First-principles data

nickel silicide (NiSi) (Pnma, orthorhombic), vacant Si site by r2SCAN (remark: not checked against measurements) => activation volume of migration along the c axis 4.8 Å³, attempt frequency ν* along the c axis (Vineyard) 8.4 THz, magnitude of the imaginary frequency at the saddle point along c 4.6 THz
gas-phase dissociative electron attachment e⁻ + RhCp(CO)(PF3) → Rh(CO)(PF3)⁻ + Cp by ωB97M-V//ωB97X-D3(BJ) (remark: not checked against measurements) => Eth (thermochemical, 0 K) 1.67 eV
Cu (Fm-3m), S trapped at a vacancy, S next to 12 Cu, including the vacancy's formation, S taken from H2S with release of H2 by RPBE on rescaled r2SCAN geometries (remark: not checked against measurements) => energy of solution ΔE_sol (ZPE not included) 1.13 eV, ΔE_sol (with r2SCAN ZPE correction) 1.02 eV
reaction Al(CH3)3* → Al(CH3)2* + CH3* on Al/Ni-terminated NiAl(110) precovered with 1.2 iPr-amd per nm², 1.64 nm² cell, iPr-amd: N,N'-diisopropylacetamidinate by rev-vdW-DF2 (remark: this method missed its lab check on clean surfaces' barriers; the saddle has no imaginary mode on a rigid slab; the clean surface's cell may differ in width) => TS energy shift, covered minus clean surface, gas-referenced 0.41 eV
gas-phase dissociative electron attachment e⁻ + Ti(SiH3)(OMe)3 → Ti(OMe)3⁻ + SiH3 by B2GP-PLYP-D3(BJ)//ωB97X-D3(BJ) (remark: not checked against measurements) => Eth (thermochemical, 0 K) 2.22 eV
amorphous 2:2:1 indium-gallium-zinc oxide, O atom (bonded to 3 In and 1 Ga; to 2 In and 1 Ga without the defect; 2.92 Å from the defect) at interstitial H (charge -1; as a hydroxyl; nearest metals In at 2.6 Å, In at 2.6 Å, In at 2.7 Å, Ga at 2.8 Å and In at 2.8 Å) by LAK on r2SCAN geometries (remark: such values missed their lab check; a learned potential made the glass; it may ionize in a larger cell; metals trap two of the electrons, and in HSE06 such forms are almost never as stable as charge +1) => C_Q(¹⁷O) -2.87 MHz
bare (0001) face of ruthenium, (benzene)(1,3-cyclohexadiene)ruthenium adsorbed on a full inhibitor layer of bis(dimethylamino)dimethylsilane (bound by SiMe2(NMe2)2 → SiC6H17N2* + ½ H2; 1.9 per nm²), less one molecule per cell,, 1.57 nm² of surface per supercell by transition-state theory on optB88-vdW//r2SCAN+rVV10 (remark: not checked against measurements; with estimated vibrations) => activation energy for molecular desorption from the Arrhenius equation at 250 °C 1.84 eV, log10 k_des (k_des in s⁻¹) for desorption of the intact molecule at 150 °C -3.8, log10 k_des (k_des in s⁻¹) for desorption of the intact molecule at 250 °C 0.5, log10 k_des (k_des in s⁻¹) for desorption of the intact molecule at 350 °C 3.3
amorphous Ga2O3 (a-Ga2O3), O atom (bonded to 4 Ga; to 3 Ga without the defect; 3.91 Å from the defect) at an O vacancy holding one H (charge +1; as H on metal; the missing O was bonded to 3 Ga; nearest metals Ga at 1.7 Å, Ga at 2.0 Å, Ga at 2.0 Å, Ga at 2.9 Å and Ga at 3.1 Å) by HSE06 on r2SCAN geometries (remark: such values missed their lab check; a learned potential made the glass) => C_Q(¹⁷O) -3.34 MHz
fragmentation of an isolated HC3N molecule into NCC⁻ and CH upon electron attachment, parent molecule: cyanoacetylene by PBE0-D3(BJ)//ωB97X-D3(BJ) (remark: not checked against measurements) => Eth (thermochemical, 0 K) 6.35 eV
vacuum-separated HfO2 (110) slab containing 6 cation planes and constructed from the tetragonal structure (space group P42/nmc), orientation given for a 3.6 × 3.6 × 5.2 Å bulk cell, top and bottom each with 1 × (O exchanged for 2 F) per 26 Å² by r2SCAN+rVV10 (remark: not checked against measurements; it may have no barrier to the lower form; only metastable) => ⟨M–F⟩ bond length of 2-coordinated F at the lower-vacuum-level termination 2.13 Å, mean Bader partial charge of F with cation coordination number 2 at the lower-vacuum-level termination -0.75 e, ⟨M–O⟩ bond length of 2-coordinated O at the lower-vacuum-level termination 1.96 Å, mean Bader partial charge of O with cation coordination number 2 at the lower-vacuum-level termination -1.18 e, ⟨M–O⟩ bond length of 3-coordinated O at the lower-vacuum-level termination 2.16 Å, mean Bader partial charge of O with cation coordination number 3 at the lower-vacuum-level termination -1.36 e
intermetallic PdAl (P2_13, cubic), Al interstitial by RPBE (remark: the same calculation in r2SCAN missed its lab check on diffusion in compounds; its lowest form is Al on Pd's site plus Pd interstitial) => migration barrier 0.11 eV, Q (formation plus migration), stoichiometric crystal at 300 °C 3.51 eV
ZrO2:Mn (Pca2₁, 9.38% cation-site substitution, 4.69% of O sites vacant for charge balance), relaxed lattice parameters and positions (zero stress), one Zr29Mn3O61 SQS, no configurational averaging by r2SCAN+rVV10 (remark: a more distorted form of the stress-free polar phase is lower) => effective coordination number of Mn 5.2, mean interatomic distance from Mn to its bonded neighbors 2.137 Å, effective coordination number of Zr 6.5, mean interatomic distance from Zr to its bonded neighbors 2.137 Å, effective coordination number of O 3.4, mean interatomic distance from O to its bonded neighbors 2.138 Å
gallium arsenide (GaAs) (F-43m, cubic), under [100] uniaxial tensile stress by r2SCAN => min. phonon freq. (27.5% tensile strain, small-supercell q-points, excl. Γ acoustic modes, imaginary if < 0) 1.61 THz
SiC (P63mc), (01-12) surface, 4H polytype, 16.5 Å slab, relaxed in the 1×1 cell, a cut that shares one atomic plane's atoms between the two sides, with C outermost on both sides by r2SCAN (remark: may depend on the slab's thickness; may be a surface state) => depth of the highest filled level below the vacuum level (the lower of its 2 distinct values) 4.74 eV, depth of the highest filled level below the vacuum level (the higher of its 2 distinct values) 5.53 eV
diamond cubic Si (Fd-3m), Pt on Si's site, in its lowest form at each charge by HSE06 => ΔE_form at ε_vol = -1.5% (hydrostatic), q = +2, EF at VBM -5 meV, ΔE_form at ε_vol = +1.5% (hydrostatic), q = +2, EF at VBM 6 meV
amorphous InGaZnO4 (a-InGaZnO4), O atom (bonded to 3 In and 1 Zn; 2.95 Å from the defect) at an O vacancy holding one H (charge -1; as H on metal; the missing O was bonded to 1 In, 1 Ga and 1 Zn; nearest metals Zn at 2.0 Å, In at 2.1 Å, Ga at 2.2 Å, Ga at 2.6 Å and Ga at 2.9 Å) by r2SCAN (remark: not checked against measurements; a learned potential made the glass; it may ionize in a larger cell; metals trap two of the electrons, and in HSE06 such forms are almost never as stable as charge +1; without the cell's charged background, about 0.2 eV higher per unit of positive charge; with the core hole its sign may differ) => initial-state O 1s binding energy relative to the average for oxygen in the defect-free film -0.47 eV, initial-state O 1s core-level binding energy shift relative to the same atom in the defect-free structure 0.01 eV